First-principles data

tetragonal CmSi<sub>2</sub> (I4<sub>1</sub>/amd) by DFT-r2SCAN -> E<sub>form</sub> (SOC) -0.542 eV per atom, DOS at the Fermi level (SOC included) 0.44 per eV per atom
cubic CmPdBi (F-43m) by r2SCAN+rVV10 -> E<sub>form</sub> (SOC) -0.897 eV per atom, DOS at the Fermi level (SOC included) 0.005 per eV per atom